Compound  Symmetry  System  Functional  Remark  Isotropic ⁹¹Zr HFCC [MHz]
monoclinic ZrO2  P21/c, monoclinic  Ca-Cl pair (Ca_Zr–Cl_O), charge 0, spin 1/2, on the O site with 3 Zr at a mean 2.09 Å, about C1 symmetry, nucleus: Zr with 7 O at 2.05 to 2.25 Å, 4.5 Å from the atom with the most spin  r2SCAN on HSE06 geometries  this charge is never the stable one; the isotropic part is numerically unsure by about 3 MHz; the isotropic part lacks core polarization; in a test radical the isotropic part was over 25% off the all-electron value  -6.63
ordered Hf0.5Zr0.5O2  Pc, monoclinic  W-vacancy pair (W_Hf–V_O), polar orthorhombic phase, Hf and Zr in alternate (001) planes, charge +1, spin 1/2, on the O site with 2 Hf and 2 Zr at a mean 2.19 Å, about C1 symmetry, nucleus: Zr with 7 O at 2.02 to 2.27 Å, 3.44 Å from the atom with the most spin  PBEsol on HSE06 geometries  hardly checked against measurements for such a metal; the isotropic part is numerically unsure by about 3 MHz; the isotropic part lacks core polarization  -6.71